Computed values

Crystal  Symmetry  Method  Long-wavelength refractive index  Electronic dielectric constant  Refractive index at a wavelength of 589 nm  Abbe number  Photon energy hν at the 1 per micron onset of direct absorption [eV]  Theoretical optical absorption onset relative to Eg [eV]
Li6FeF8  No. 71  r2SCAN+U shifted to the HSE06 gap  1.43  2.04  1.43  96  7.14  2.95